Simulation summary

| compound | symmetry | case | theory | result |
|---|---|---|---|---|
| KScSn$_{2}$O$_{6}$ | Amm2 | pressurized to 8 GPa | DFT-PBEsol | computed direct band gap 2.944 eV |
| V2O5 | I4/mmm | at 8 GPa | DFT-PBE | density of states N(E) averaged over approximately E$_{F}$ ± 0.2 eV 0.285 states/eV per atom |